Simulation summary

We ran DD-PBE0 on HSE06 geometries on the Mg_In-Zr_In associate in bixbyite indium sesquioxide (S = 1/2 center of charge +1 and roughly C1 symmetry, on one In site coordinated by 6 O at 2.18 Å on average and another by 6 O at 2.19 Å on average) and found that its combined contribution of all indium atoms to the net spin magnetisation is -0.03 electrons, its combined contribution of all magnesium atoms to the net spin magnetisation is 0.00 electrons, its combined contribution of all oxygen atoms to the net spin magnetisation is 1.03 electrons and its combined contribution of all zirconium atoms to the net spin magnetisation is 0.00 electrons.